1. hexagonal SbNbS4 (P-6m2): DFT (LDA) (remark: doubtful: it includes the strain energy of another functional's geometry) formation energy -0.59 eV/atom
2. trigonal EuCd2PSb (P3m1): DFT-PBEsol formation energy -0.53 eV/atom
3. hexagonal TaFeGe (P-62m), spins ferromagnetic: r²SCAN+rVV10 (remark: doubtful: it relaxed to a cell whose proportions differ from the given one's by over 8%) formation energy -0.26 eV/atom
4. tetragonal Li2TaNbO6 (P4/mmm): DFT-r2SCAN formation energy -2.69 eV/atom
5. orthorhombic Ba2Ni4Ge5 (Cmcm): DFT-PBE formation energy -0.42 eV/atom
6. trigonal CdMnSe2 (P3m1): DFT (LDA) formation energy -0.37 eV/atom
7. tetragonal Ag2ZnGeS4 (I-42m): DFT-r2SCAN formation energy -0.46 eV/atom; vs experimental value: Ag2ZnGeS4 (phase not stated): formation enthalpy = -448.9 kJ/mol (298.15 K, from equilibrium with GeS, Ge and ZnS, extrapolated from about 500 K, EMF of galvanic cells)
8. trigonal Pb4C3Ge (P3m1): MACE-MPA-0 (machine-learned potential) (remark: doubtful: it includes the strain energy of another functional's geometry) formation energy 1.19 eV/atom
9. monoclinic Ge13C3 (Cm): MACE-MPA-0 (machine-learned potential) formation energy 0.36 eV/atom
10. TaVMoC2 (R3m): PW91 (remark: doubtful: it includes the strain energy of another functional's geometry) formation energy -0.46 eV/atom
11. SnZn3S2Se2, sheet: DFT-PBEsol formation energy -0.40 eV/atom
12. TaC (P63mc), started as P63mc (form 2): DFT-PBE (remark: doubtful: it includes the strain energy of another functional's geometry) formation energy -0.09 eV/atom; vs experimental value: TaC (cubic, Fm-3m): formation enthalpy = -142.7 kJ/mol (298 K)